Computed values

In the lab, AlP (F-43m) shows a band gap of 2.5 eV (0 K). We ran HSE06 on wurtzite aluminum phosphide and found that its calculated energy band gap is 2.9 eV.

When BaHf2O6Sr in P4/mmm is calculated with GGA-PBE, the calculated energy band gap is 3.7 eV.

When a sheet of WMoS4 is calculated with GGA-PBEsol (remark: doubtful: the gap is so narrow that the bands may be crossed or inverted), the calculated energy band gap is 0.0 eV.

When Co2Pd in P-3m1 (under biaxial strain of +1.5% in the (0001) plane) is calculated with SCAN, the calculated energy band gap is 0.0 eV.

When manganese aluminum in Pm-3m (at the lattice parameters of MnZn) is calculated with GGA-PBE, the calculated energy band gap is 0.0 eV.

We ran r²SCAN on CoNi2PtSi4 in Pm (+1% uniaxial deformation along [001]) and found that its calculated energy band gap is 0.0 eV.

We ran PW91 on Li3BiS3 in R3c (at 10 GPa) and found that its calculated energy band gap is 1.9 eV.

We ran LDA on N2Zr3 in R-3m and found that its calculated energy band gap is 0.0 eV.

We ran GGA-PBE on MoN2Nb in R-3m and found that its calculated energy band gap is 0.0 eV.

We ran rev-vdW-DF2 on ordered W0.75Mo0.25 in P2/m (under biaxial strain of -2.4% in the (100) plane) and found that its calculated energy band gap is 0.0 eV.

We ran LDA on Ge5Si in P-3m1 (under biaxial strain of -3% in the (0001) plane) and found that its calculated energy band gap is 0.0 eV.

We ran HSE06@PBE on Br2K2P2Zn3 in Ima2 and found that its calculated energy band gap is 3.0 eV.